AM05 run on As₄CoP₄Rh₃ (space group P1, no. 1) (remark: doubtful: it includes the strain energy of another functional's geometry) finished: energy of mixing from RhAsP and CoAsP in the P21/c structure = 16.70 meV/atom